First-principles data

We ran ωB97X-D3(BJ) on the gas-phase formation of Nb(SiH3)(CH3)3Cl and HCl from Nb(CH3)3Cl2 and SiH4 by silylation and found that its Nb-Cl distance (reacting bond in the first reactant) is 2.32 Å, its Nb-Cl Mayer bond order (reacting bond in the first reactant) is 1.15, its Hirshfeld charge on the Nb in the first reactant is 0.79 e, its H-Si distance (reacting bond in the second reactant) is 1.48 Å and its H-Si Mayer bond order (reacting bond in the second reactant) is 0.96.

When Si2H6 on the Si-terminated tetragonal MoSi2(112) surface at an initial O coverage of 7.3 atoms/nm² (1.24 nm² cell) is calculated with rev-vdW-DF2 (remark: the surface itself rearranges; the layer rearranges into a lower form than its reference; may include a further rebuilding of the surface), the net Bader charge on the adsorbate is 0.05 e, the work function change on adsorption is -0.51 eV and the highest harmonic wavenumber of the adsorbate is 2194 cm-1.

When the Si_Hf–Al_Hf pair in o-HfO2 (space group No. 29) (charge -3, C1 symmetry, local vibrational mode: the highest of 2, mainly a stretch of O-Si) is calculated with r2SCAN (remark: its lab check passed, but had no case like this), the harmonic wavenumber is 853 cm-1, the harmonic wavenumber (³⁰Si in place of ²⁸Si at the defect's Si) is 848 cm-1 and the harmonic wavenumber (¹⁸O in place of ¹⁶O at an O 1.68 Å from the defect's Si) is 827 cm-1.

We ran r2SCAN on the N_Si–Au_Si pair in Si (charge 0, C3v symmetry) (remark: the ground state's spin is unsure; another spin is lower in r2SCAN) and found that its mean distance from N to 3 Si neighbours (for the defect's N, 64-site cell, one k-point) is 1.859 Å and its net spin moment is 2 μB.

When the reaction Ru(PhEt)(chd)* → Ru(cyclo[C(CHCH3)CHCHCHCHCH])(chd)* + H* on Ru(0001) precovered with 7.5 O per nm² (1.59 nm² cell, PhEt: ethylbenzene, chd: 1,3-cyclohexadiene) is calculated with harmonic transition-state theory on rev-vdW-DF2 (remark: this method missed its lab check on clean surfaces' barriers; any barrier to entering the layer is left out; may be too fast, as any rise to the separated fragments isn't counted), the log10 of the reaction probability per collision from the gas (300 °C, if the layer doesn't block it) is 0.0.

When an O atom (bonded to 1 In, 1 Ga and 1 Zn; 2.95 Å from the defect) at interstitial H (charge -1; as H on metal; nearest metals Zn at 1.6 Å, Zn at 1.8 Å, Ga at 3.0 Å, Zn at 3.4 Å and Zn at 3.4 Å) in amorphous InGaZnO4 (cooled at 3 K/ps) is calculated with HSE06 on r²SCAN geometries (remark: such values missed their lab check; a learned potential made the glass; usually not the lowest form at this charge; includes a lasting rearrangement of the glass), the quadrupole coupling C_Q of ¹⁷O is 5.85 MHz.

We ran PBEsol on the Si-terminated fluorite CoSi2(111) / C11b WSi2(110) junction (listed from the bottom up, matched at 4:3 surface cells, strained by up to 2.3%, close-packed rows parallel) (remark: the same calculation in r2SCAN missed its lab check; an idealized interface) and found that its work of adhesion (between the lower CoSi2 and the upper WSi2) is 2.72 J/m².

We ran LDA on Nd-doped wurtzite GaN with Nd on 25% of cation sites (stress-free, one quasi-random Ga36Nd12N48 cell) (remark: not checked against measurements) and found that its static permittivity perpendicular to c (at fixed strain) is 12.85 and its static permittivity along c (at fixed strain) is 15.16.

We ran HSE06-D3//r²SCAN+rVV10 on SiCl4 adsorbed on bare In0.5Ga0.5As(110) (coverage 0.69 per nm², intact) (remark: the same calculation in r2SCAN+rVV10 missed its lab check; the alloy is an ordered stand-in; at best metastable, as a reacted form is lower in r2SCAN+rVV10) and found that its adsorption energy (negative if bound) is -0.69 eV.

We ran harmonic transition-state theory on r²SCAN+rVV10//rev-vdW-DF2 on the reaction cyclo[C(CHCH3)CHCH(O)CHCHCH]* → cyclo[C(CHCH2)CHCH(O)CHCHCH]* + H* on Mo(111) (remark: the same calculation in rev-vdW-DF2 missed its lab check on barriers) and found that its log10 of the forward rate constant in s⁻¹ (200 °C) is 11.6, its log10 of the forward rate constant in s⁻¹ (300 °C) is 11.9, its log10 of the forward rate constant in s⁻¹ (400 °C) is 12.1 and its log10 of the backward rate constant in s⁻¹ (300 °C, per site at unit coverages) is 6.1.

When a Pca2_1 Hf0.5Zr0.5O2 (101) slab in vacuum (4 cation layers) (polar axis c, Hf and Zr in alternate planes, bare) is calculated with LDA on r²SCAN+rVV10 geometries (remark: not checked against measurements), the energy of the crystal that it was cut from relative to the bulk monoclinic (P21/c) phase is 43.3 meV per cation and the vacuum level at the polarization's positive face minus that at its negative face is -0.87 eV.

When the gas-phase dissociative ionization e⁻ + VH → V⁺ + H + 2 e⁻ is calculated with r²SCAN-D4//ωB97X-D3(BJ) (remark: not checked against measurements), the thermochemical threshold energy at 0 K is 9.44 eV.

We ran transition-state theory on RPBE//r²SCAN+rVV10 on the reaction C2H4(g) → C2H4* (addition to dangling bonds; one C atom bonds to each site) at two neighbouring atoms of a step's edge (bare C and bare C) on bilayer-stepped 4H-SiC(0001), otherwise H-saturated (2.62 nm² cell) (remark: r2SCAN+rVV10 missed its lab check on barriers; a spin crossing wasn't calculated; a structure isn't fully relaxed; its electronic state is in doubt) and found that its log10 of the rate of crossing the barrier in s⁻¹ (from the gas at 1 Torr, per free site, 1100 °C) is -0.4, its log10 of the rate of crossing the barrier in s⁻¹ (from the gas at 1 Torr, per free site, 1350 °C) is 0.2 and its log10 of the rate of crossing the barrier in s⁻¹ (from the gas at 1 Torr, per free site, 1600 °C) is 0.6.

When β-Si3N4 (10-10) with surface densities of 4.5 nm⁻² for NH2 and 4.5 nm⁻² for NH is calculated with r²SCAN ΔSCF on r²SCAN+rVV10 geometries (remark: its lab check passed, but had no case like this), the core-level Si 2p3/2 binding energy (interior line, about 4 Å deep, from the vacuum level, calibrated to one measured line) is 105.57 eV and the core-level N 1s binding energy (interior line, about 4 Å deep, from the vacuum level, calibrated to one measured line) is 401.35 eV.

We ran r²SCAN+rVV10 on the P21/c monoclinic phase of HfO2 with Sn dopants occupying 6.25% of cation sites (clamped to the polar phase's (001) plane at +2% biaxial strain, in its own lowest orientation, one quasi-random Hf30Sn2O64 cell) and found that its density is 9.967 g/cm³ and its effective polar phonon frequency is 342 cm-1.

We ran ωB97X-D3(BJ) on gaseous InMe2(iBu) (name: isobutyldimethylindium) and found that its zero-point energy is 5.241 eV.

We ran ωB97M-V/C-PCM//B3LYP-D4 on the Si–N bond-breaking reaction of water, assisted by H3PO4, with the Si(NH2)-NH corner unit of a silicon nitride model cage (Si4(NH)6, remaining corners bearing H) in aqueous medium (3 further explicit waters, etchant at 1 mol/L, associative path) (remark: this method missed its lab check) and found that its Gibbs energy of the reactant complex relative to the separated reactants (25 °C) is 6.9 kJ/mol, its Gibbs energy of the first transition state relative to the separated reactants (Si-O forms, 25 °C) is 24.7 kJ/mol, its Gibbs energy of the intermediate relative to the separated reactants (adduct, 25 °C) is 15.8 kJ/mol, its Gibbs energy of the second transition state relative to the separated reactants (Si-N breaks and H transfer, 25 °C) is 18.0 kJ/mol and its Gibbs energy of the product complex relative to the separated reactants (25 °C) is -78.2 kJ/mol.

We ran r2SCAN on an ordered alloy with Ga on 1 of 4 Al sites in AlN (space group P63mc) (wurtzite structure, neutral Al3GaN4 cell of symmetry P3m1, Ga fills whole (0001) planes, in tension along [0001], other stresses relaxed) and found that its true tensile stress (at 15% tensile strain) is 40.4 GPa, its true tensile stress (at 16.2% tensile strain) is 39.9 GPa and its true tensile stress (at 17.5% tensile strain) is 38.0 GPa.

We ran HSE06 on r²SCAN geometries on an O atom (bonded to 1 Ga and 2 Zn; 2.38 Å from the defect) at interstitial H (charge -1; as H on metal; nearest metals Ga at 1.6 Å, Ga at 2.1 Å, Ga at 2.9 Å, Zn at 3.1 Å and Zn at 3.2 Å) in a-GaZnO (Ga:Zn = 2:1) (remark: such values missed their lab check; a learned potential made the glass; usually not the lowest form at this charge; includes a lasting rearrangement of the glass) and found that its quadrupole coupling C_Q of ¹⁷O is 5.54 MHz.

We ran r²SCAN+rVV10 on ZnMe2 adsorbed on TiN(111), with a full layer of NH in the places of the next N (coverage 1.08 per nm², intact) (remark: an idealized termination) and found that its deformation energy of the surface is 0.02 eV, its deformation energy of the adsorbate is 0.02 eV, its interaction energy of the deformed adsorbate and surface is -0.47 eV and its nonlocal dispersion term of the adsorption energy is -0.28 eV.

When the reaction SiClN(CH3)2* → SiN(CH3)2* + Cl* on Si-terminated Mo5Si3(110) is calculated with RPBE//rev-vdW-DF2, the activation barrier from the adsorbed reactant is 0.48 eV.

When an O atom (of a hydroxyl; neighbours In at 2.08 Å (which has 6 O), In at 2.18 Å (5 O); H at 0.995 Å; 1.0 Å from the defect) at interstitial H (charge -1; as a hydroxyl; nearest metals In at 2.5 Å, Ga at 2.5 Å, In at 2.6 Å, In at 2.6 Å and In at 2.9 Å) in a-InGaO (In:Ga = 2:1) is calculated with HSE06 ΔSCF on r²SCAN geometries (remark: a learned potential made the glass; it may ionize in a larger cell; metals trap two of the electrons, and in HSE06 such forms are almost never as stable as charge +1; includes a lasting rearrangement of the glass; without the cell's charged background, about 0.2 eV higher per unit of positive charge), the core-level O 1s binding-energy shift (relative to its element's mean in the defect-free film) is 0.34 eV.

We ran transition-state theory on PBE0-D3(BJ) on the gas-phase reaction MoI3 + NH3 → MoI2(NH2) + HI (remark: not checked against measurements; the barrier from the reactants' complex may be much higher) and found that its log10 of the rate per molecule in s⁻¹ under 100 Pa of the co-reactant (200 °C) is -3.8, its log10 of the rate per molecule in s⁻¹ under 100 Pa of the co-reactant (300 °C) is -2.5 and its log10 of the rate per molecule in s⁻¹ under 100 Pa of the co-reactant (400 °C) is -1.6.

We ran ωB97M-V/C-PCM//B3LYP-D4 on the aqueous cleavage of the Si-H bond of SiH(SiH3)2-H (a cluster model of silicon) by water (helped by F⁻) (3 further explicit waters, etchant at 1 mol/L, associative path) (remark: this method missed its lab check) and found that its Gibbs energy of the reactant complex relative to the separated reactants (25 °C) is 34.6 kJ/mol, its Gibbs energy of the first transition state relative to the separated reactants (Si-O forms and 2 H transfers, 25 °C) is 92.1 kJ/mol, its Gibbs energy of the intermediate relative to the separated reactants (adduct, 25 °C) is 87.4 kJ/mol, its Gibbs energy of the second transition state relative to the separated reactants (Si-H breaks and 2 H transfers, 25 °C) is 112.6 kJ/mol and its Gibbs energy of the product complex relative to the separated reactants (25 °C) is -23.9 kJ/mol.